First-principles data

compound & case & theory & remark & mean H-C ICOHP (added H bonded to 1 C) [eV] & mean H-C bond order ICOBI (added H bonded to 1 C) \\
\hline
4H-SiC(0001), with one H on each top Si atom, after adsorbing 6.1 H per nm² & 0.98 nm² surface cell & r2SCAN+rVV10 & a rebuilt layer, which a real surface needn't reach; from a provisional projection; on the hexagonally stacked one of this polytype's two terraces & -8.63 & 0.91 \\
H-covered diamond(100) at 19.8 H atoms/nm², starting from the clean (2×1) symmetric-dimer surface & 1.01 nm² surface cell & r2SCAN+rVV10 & a rebuilt layer, which a real surface needn't reach; from a provisional projection; r2SCAN+rVV10's magnetism here may be an artefact & -8.74 & 0.92 \\